With PBEsol, we obtain for a gallium-on-mercury substitution (site 1 of 3) in MgCd3Hg3S7 in #1 (1 out of 6) a substitutional energy of -0.57 eV.
Calculations on a copper-on-silver substitution (next to 5 Ag, 4 Au and 3 In) in Au2Ag3In2 in #12 (1 out of 12) with PBEsol yield a substitutional energy of 0.28 eV.
With HSE06, we obtain for the neutral tantalum vacancy (next to 2 As and 4 P) in Ta2Nb4As3P3 in #44 (48-site supercell, all Δμ = 0 relative to the elemental phases) (remark: doubtful: it includes the strain energy of another functional's geometry) a formation energy of 4.53 eV.
With HSE12s, we obtain for HfOsAs in #157 an average DOS within approximately ±0.4 eV of the Fermi level of 0.371 states/eV per atom.